DFT results

At the r2SCAN+rVV10 level, layered hexagonal Al0.75Sc0.25N co-doped with 8.33 cat% Ca and 8.33 cat% Hf, held flat (stress-free, one quasi-random Al28Sc12Hf4Ca4N48 cell) shows an effective coordination number of calcium of 4.9, a mean interatomic distance from Ca to its bonded neighbors of 2.269 angstrom, an effective coordination number of nitrogen of 4.3 and a mean interatomic distance from N to its bonded neighbors of 2.034 angstrom.